With RPBE//rev-vdW-DF2, we obtain for MoF6* + B* → MoF5* + BF* on Mo(110) (23.2 B/nm² precoverage) (slab cell with a surface area of 1.12 nm²) (remark: a ligand has nearly left the adsorbed molecule; only an estimate, as no saddle converged; the top lies below the separated reactants or products) an activation barrier for the back reaction starting from separately adsorbed products of 1.08 eV.
Calculations on the reaction H2* → 2 H* on Ru(0001) precovered with 1.3 cymene per nm² (1.59 nm² cell, cymene: p-cymene) with optB88-vdW//rev-vdW-DF2 (remark: the same calculation in rev-vdW-DF2 missed its lab check on clean surfaces' barriers; the top lies below the separated reactants or products) yield an activation barrier for the back reaction starting from separately adsorbed products of 0.76 eV and an ETS − E(gas-phase reactant) of -0.37 eV.
With r²SCAN+rVV10//rev-vdW-DF2, we obtain for the reaction C2H2* → 2 CH* on Si-terminated tetragonal MoSi2(112) precovered with 7.3 Si per nm² (slab cell with a surface area of 1.24 nm²) (remark: the same calculation in rev-vdW-DF2 missed its lab check on clean surfaces' barriers; the barrier may be too high, as the path starts above the reactants' lowest state; the surface itself rearranges; counts from the reactant's rearranged layer; the top may be too high, as its layer is in a higher form than the reactant's; the search may have missed a lower arrangement of the layer) an activation barrier for the back reaction starting from separately adsorbed products of 1.78 eV, an ETS − E(gas-phase reactant) of -0.76 eV and a TS energy shift, covered minus clean surface, gas-referenced of 0.63 eV.